First-principles data

- Ge4Ni3PdSr2 (space group P-4m2, no. 115): r2SCAN meta-GGA small-sphere absorption in water over the 400–700 nm range 30 μm²/μm³, small-sphere absorption in water over the 700–1350 nm range 5.2 μm²/μm³
- LaPdPtZn (space group R3m): r2SCAN meta-GGA plasma frequency ω_p 4.36 eV, rms band velocity at the Fermi level 6.51 ×10⁵ m/s, ρ_0 × λ 17.7 ×10⁻¹⁶ Ω m², minimum plasma frequency 3.25 eV, ħω_p (max) 4.82 eV, resistivity–mean free path product along the best axis 15.2 ×10⁻¹⁶ Ω m²
- S2TbTl (space group R-3m, no. 166): r2SCAN+rVV10 Bader partial charge averaged over Tl sites 0.62 e, Bader partial charge averaged over Tb sites 1.94 e, Bader partial charge averaged over S sites -1.28 e
- BaBr4Fe (space group I4122, no. 98): r2SCAN+U+rVV10 conduction-band density-of-states effective mass 11 mₑ, 300 K effective density of conduction-band states N_C 9.4e+20 cm⁻³, energy difference from the first conduction band to the next with the same spin 0.21 eV, effective mass of holes 13 mₑ, hole DOS effective mass 10 mₑ, effective DOS N_v (T = 300 K) 8.1e+20 cm⁻³
- YbZr2H7 (space group I4mm): r2SCAN meta-GGA plasma frequency ω_p 2.70 eV, rms band velocity at the Fermi level 5.25 ×10⁵ m/s, ρ_0 × λ 36.8 ×10⁻¹⁶ Ω m², minimum plasma frequency 0.56 eV, ħω_p (max) 3.29 eV, resistivity–mean free path product along the best axis 25.3 ×10⁻¹⁶ Ω m²
- Al3W (space group C2/m, no. 12): r2SCAN meta-GGA plasma frequency ω_p 0.75 eV, rms band velocity at the Fermi level 2.99 ×10⁵ m/s, ρ_0 × λ 308 ×10⁻¹⁶ Ω m², minimum plasma frequency 0.60 eV, ħω_p (max) 0.92 eV, resistivity–mean free path product along the best axis 234 ×10⁻¹⁶ Ω m²
- F9HgTl3Zn2 (space group P-3m1, no. 164): r2SCAN meta-GGA ΔE_hull 5 meV/atom, cohesive energy (E_coh) 3.32 eV atom⁻¹, theoretical density 8.08 g/cc, energy of formation including the spin-orbit interaction -2.101 eV atom⁻¹
- CsP3Rb (space group Fmmm, no. 69): HSE06 hybrid DFT calculated minimum direct energy gap 1.39 eV, calculated band gap with SOC 1.34 eV
- LiO5S2Ti2Y2 (space group Immm, no. 71): r2SCAN meta-GGA average Bader volume per Li atom 3.4 Å^3, average Bader volume per Y atom 13.1 Å^3, average Bader volume per Ti atom 7.4 Å^3, average Bader volume per O atom 14.5 Å^3, average Bader volume per S atom 24.6 Å^3
- Ba2Ga3Pt4Sc (space group P-4m2, no. 115): r2SCAN meta-GGA Fermi-level DOS including spin-orbit effects 0.60 per eV per atom
- K2FeSnCl6 (space group P-1): r2SCAN+U+rVV10 electron effective mass m* 2.60 mₑ
- Br5NaTc (space group C2/c, no. 15): r2SCAN+rVV10 average Bader volume per Na atom 10.7 Å^3, average Bader volume per Tc atom 14.0 Å^3, average Bader volume per Br atom 35.0 Å^3
- IrPdSi2 (space group Pmc21, no. 26): r2SCAN meta-GGA position of the reflectivity dip 540 nm, reflectivity at the dip 41 %
- Ag5Au5Cu2 (space group C2/m, no. 12): r2SCAN meta-GGA heat of formation -0.02 eV atom⁻¹
- C3S2Y6 (space group C2/m, no. 12): r2SCAN meta-GGA Y 4d partial density of states at the Fermi level per eV per Y atom 0.46, C 2p partial density of states at the Fermi level per eV per C atom 0.044, S 3p partial density of states at the Fermi level per eV per S atom 0.027
- Ga2Sc2Zn (space group C2/m, no. 12): r2SCAN meta-GGA atomic volume 18.4 Å3/atom